Compound; Space group; Theory; Remark; Result
scandium manganese gallium germanide Sc2Mn12GaGe11; P-6m2; r2SCAN; -; electronic density of states at the Fermi level N(EF) 0.30 per eV per atom
scandium silver germanide ScAgGe; Pnma; r2SCAN; -; "avg. Bader vol. (Sc) 11.9 Å3; avg. Bader vol. (Ag) 20.0 Å3; avg. Bader vol. (Ge) 23.4 Å3"
potassium ytterbium bismuth arsenide K2Yb2BiAs; P4mm; r2SCAN+rVV10; -; average volume per atom 35.5 Å³ per atom
HfW2Fe9 intermetallic; R-3m; r2SCAN; -; average volume per atom 13.1 Å³ per atom
C15H17N3O2S; P-1; r2SCAN+rVV10; -; VB1–VB2 splitting 0.14 eV
Rb2CuBr2Cl2; Cmce; r2SCAN+rVV10; -; K0 19 GPa
CrTeS4; P2/m; r2SCAN+rVV10; -; "mean Bader charge on chromium atoms 1.41 e; mean Bader charge on tellurium atoms 1.35 e; mean Bader charge on sulfur atoms -0.69 e"
uranium rhodium germanide URh2Ge2; P4/nmm; r2SCAN; -; "shear modulus μ 44.2 GPa; Young modulus 121 GPa; transverse contraction ratio 0.37; mass per unit volume 11 g/cm3; B 152 GPa; AU 0.18"
MgCuAuIn intermetallic; F-43m; r2SCAN; -; "elastic tensor component C11 102 GPa; elastic tensor component C12 95.7 GPa; elastic tensor component C44 57.4 GPa"
rubidium magnesium plutonium sulfide Rb2MgPu2S6; C2/m; r2SCAN+rVV10; -; sulfur 3p band centre (filled states only, valence band top at zero) -1.92 eV
SrFePoO6; C2; r2SCAN+U; -; "electron density-of-states effective mass 1.9 mₑ; NC (300 K) 6.7e+19 cm⁻³; gap to the next-higher conduction band in the same spin channel 1.42 eV; energy separation to the opposite-spin conduction band minimum 0.21 eV; hole effective mass 7.1 mₑ; effective hole mass for density of states calculations 7.1 mₑ"
RbMnP3O9; Pnma; r2SCAN+U; -; theoretical bandgap energy 4.42 eV
C2H6MnO6P2; P-1; r2SCAN+rVV10; -; "number of electrons in occupied 3d states per Mn atom 5.2; manganese 3d band centre (filled states only, valence band top at zero) -1.67 eV; number of electrons in occupied 1s states per H atom 0.5; hydrogen 1s band centre (filled states only, valence band top at zero) -6.74 eV; number of electrons in occupied 2p states per C atom 3.2; carbon 2p band centre (filled states only, valence band top at zero) -5.86 eV"
C12H9ClFNO3; P-1; r2SCAN+rVV10 shifted to the HSE06 gap; -; "refractive index n at 23° from [100] (λ = 589 nm) 1.54; refractive index for 589 nm light polarised at an angle of 49° to the b-axis 2.01; n(589 nm) at 27° from c 2.17"
sodium lead rhenium chloride Na2PbReCl8; P2/m; r2SCAN+rVV10 shifted to the HSE06 gap; -; "RI (long-wavelength limit) 1.94; high-frequency dielectric constant 3.75; real part of the complex refractive index at 589 nm 2.08; long-wavelength refractive-index anisotropy 0.161; birefringence value (Δn) at λ = 589 nm 0.356; photon energy at which the direct absorption coefficient reaches 1 μm⁻¹ 2.37 eV"
C7H7N5S; C2/c; r2SCAN+rVV10; -; "number of electrons in occupied 2p states per C atom 2.5; carbon 2p band centre (filled states only, valence band top at zero) -5.42 eV; number of electrons in occupied 1s states per H atom 0.6; hydrogen 1s band centre (filled states only, valence band top at zero) -6.79 eV; number of electrons in occupied 2p states per N atom 3.4; nitrogen 2p band centre (filled states only, valence band top at zero) -5.43 eV"
Zr2Ru5AlSi2; P4/mbm; r2SCAN; -; "mean Bader charge on zirconium atoms 1.72 e; mean Bader charge on ruthenium atoms -1.31 e; mean Bader charge on aluminum atoms 1.73 e; mean Bader charge on silicon atoms 0.70 e"
ZrFeIn5; P4/mmm; r2SCAN; -; "4d-projected local density of states at the Fermi level per eV per zirconium atom 0.73; 3d-projected local density of states at the Fermi level per eV per iron atom 0.82; 5s-projected local density of states at the Fermi level per eV per indium atom 0.039; 5p-projected local density of states at the Fermi level per eV per indium atom 0.20"
AgAsSeS; Pm; r2SCAN; -; "absorption cross section per particle volume (C_abs/V) for a small sphere immersed in water, 400 to 700 nm 11 μm²/μm³; absorption cross section per particle volume (C_abs/V) for a small sphere immersed in water, 700 to 1350 nm 3.2 μm²/μm³"
AlTa4S8; P63/mmc; r2SCAN; metallic, and in good metals electrons carry most of the heat; "ratio of bulk to shear moduli (K/G) 1.47; longitudinal wave speed cL 5.02 km s⁻¹; transverse wave speed cT 3.00 km s⁻¹; Debye sound velocity vD 3.32 km s⁻¹; TD 378 K; amorphous limit of the lattice thermal conductivity 0.90 W m-1 K-1"
KMoCl6; Cm; r2SCAN+U+rVV10 shifted to the HSE06 gap; -; "RI (long-wavelength limit) 2.16; high-frequency dielectric constant 4.68; real part of the complex refractive index at 589 nm 2.92; long-wavelength refractive-index anisotropy 0.206; birefringence value (Δn) at λ = 589 nm 0.716; photon energy at which the direct absorption coefficient reaches 1 μm⁻¹ 1.72 eV"
barium strontium calcium oxide Ba3Sr2CaO6; C2/m; r2SCAN; -; electron band mass 0.54 mₑ
Zr2NbRu3 intermetallic; Cmmm; r2SCAN; metallic, and in good metals electrons carry most of the heat; "ratio of bulk to shear moduli (K/G) 2.81; longitudinal wave speed cL 5.67 km s⁻¹; transverse wave speed cT 2.79 km s⁻¹; Debye sound velocity vD 3.13 km s⁻¹; TD 364 K; amorphous limit of the lattice thermal conductivity 0.96 W m-1 K-1"
yttrium neptunium oxide Y2NpO6; P4_2/mnm; r2SCAN+U; -; average volume per atom 14.7 Å³ per atom
Y2MgAg intermetallic; Fm-3m; r2SCAN; -; "4d-projected local density of states at the Fermi level per eV per yttrium atom 1.24; 4d-projected local density of states at the Fermi level per eV per silver atom 0.087"
LiMnTeO6; P312; r2SCAN; -; "3d-projected local density of states at the Fermi level per eV per manganese atom 0.68; 5s-projected local density of states at the Fermi level per eV per tellurium atom 0.003; 5p-projected local density of states at the Fermi level per eV per tellurium atom 0.015; 2p-projected local density of states at the Fermi level per eV per oxygen atom 0.51"
K2Ni(CO3)2; R-3m; r2SCAN+U; -; net magnetization 0.00 Bohr magnetons per atom
zirconium tantalum selenide ZrTaSe4; C2/m; r2SCAN+rVV10; -; "dip position in the reflection spectrum 400 nm; reflectance at the dip 20 %"
HfZrPt2Cu2In2; P-4m2; r2SCAN; metallic, and in good metals electrons carry most of the heat; "ratio of bulk to shear moduli (K/G) 4.06; longitudinal wave speed cL 4.14 km s⁻¹; transverse wave speed cT 1.78 km s⁻¹; Debye sound velocity vD 2.01 km s⁻¹; TD 233 K; amorphous limit of the lattice thermal conductivity 0.65 W m-1 K-1"
Ag2MoO4; Cm; r2SCAN; -; "avg. Bader vol. (Ag) 18.6 Å3; avg. Bader vol. (Mo) 9.8 Å3; avg. Bader vol. (O) 13.2 Å3"
Mn3Fe4 intermetallic; I4/mmm; r2SCAN; -; "ρλ along the worst axis 53.6 ×10⁻¹⁶ Ω m²; degree of transport spin polarisation 9 %"
Li2TaO3; Immm; r2SCAN; -; "magnitude of the Ta quadrupole coupling constant 385 MHz; position of the highest-frequency peak in the tantalum NQR spectrum 82.2 MHz"